Calculated properties

Ba2Au2Al6Si3 (I4mm) by DFT (r2SCAN) → density 5.63 g/cm³, energy above competing phases 33 meV/atom, cohesive energy 4.01 eV/atom, states at Fermi level 0.33 per eV per atom